Simulation summary

| crystal | space group | theory | formation enthalpy [eV atom⁻¹] |
|---|---|---|---|
| AlNSCl3 | P21/c | r²SCAN+rVV10 | -1.06 |
| K3Mn2SnCl9 | P-3m1 | r²SCAN+U+rVV10 | -1.75 |